Simulation summary

tetragonal ordered Mg0.25Hg0.25Zn0.5S (103) (I-42m) by r²SCAN → surface energy 0.6 J/m2
Ti3CBi (Pm-3m), (111) surface by r2SCAN+rVV10 → surface energy 1.7 J/m2
rhombohedral La3 Mn2 O14 Sb3 (11-20) (R-3m) by r²SCAN (remark: may be polar) → surface energy 1.1 J/m2
HgAu2GeTe3S (Cm), (20-1) surface by r2SCAN+rVV10 (remark: perhaps lowered by a distortion) → surface energy 0.3 J/m2
rhombohedral magnesium tungsten oxide Mg3WO6 (12-32) (R-3) by r²SCAN → surface energy 1.2 J/m2
cubic Ti-Ta-Tc compound TiTaTc2 (110) (Fm-3m) by r²SCAN → surface energy 3.0 J/m2
orthorhombic scandium iron boride ScFeB4 (111) (Pbam), no spin by r²SCAN → surface energy 2.9 J/m2
cubic yttrium magnesium oxide Y3MgO (100) (Pm-3m) by r²SCAN → surface energy 1.1 J/m2
Heusler Co2FeGa (111) by r²SCAN → surface energy 2.6 J/m2
orthorhombic barium yttrium zinc oxide BaY2ZnO5 (011) (Pnma) by r²SCAN → surface energy 1.1 J/m2
monoclinic strontium thulium tantalum oxide Sr2TmTaO6 (11-1) (P21/c) by r²SCAN → surface energy 1.3 J/m2
tetragonal hafnium germanide Hf2Ge (112) (I4/mcm) by r2SCAN+rVV10 → surface energy 2.4 J/m2
orthorhombic Al2 Ge1 Mg1 N4 (010) (Pmn21) by r²SCAN → surface energy 2.0 J/m2
tetragonal cobalt manganese oxide CoMn2O4 (103) (I41/amd) by r2SCAN+U+rVV10 (remark: may be polar) → surface energy 1.5 J/m2
Zr6Rh7Ga16 (Fm-3m), (331) surface by GGA-PBEsol → surface energy 1.7 J/m2
monoclinic cadmium zinc telluride Cd2ZnTe3 (010) (Cc) by r²SCAN → surface energy 0.3 J/m2
tetragonal uranium cobalt silicide UCo2Si2 (102) (I4/mmm) by r²SCAN → surface energy 2.1 J/m2
orthorhombic Ca-Ag-Ga compound Ca3Ag2Ga9 (021) (Pmmn) by r²SCAN → surface energy 0.8 J/m2
In5As3S3 (Pmm2), (132) surface by r2SCAN+rVV10 → surface energy 0.6 J/m2
rhombohedral yttrium bismuth oxide YBi3O6 (11-20) (R-3) by r²SCAN → surface energy 0.3 J/m2
tetragonal samarium manganese silicide SmMn2Si2 (103) (I4/mmm) by r²SCAN → surface energy 1.3 J/m2
orthorhombic ordered Hg0.2Zn0.8Se0.8S0.2 (010) (Imm2) by r²SCAN → surface energy 0.4 J/m2
hexagonal gold antimonide Au2Sb3 (10-15) (P63/mmc) by r2SCAN+D4 (remark: perhaps lowered by a distortion) → surface energy 0.5 J/m2
Ca4MgCu (F-43m), (111) surface by r²SCAN → surface energy 0.6 J/m2